Calculated properties

tetragonal Sn2Cu2Ce (P4/nmm) was studied in r²SCAN, where its resistivity–mean free path product along the worst axis equals 22.5 ×10⁻¹⁶ Ω m².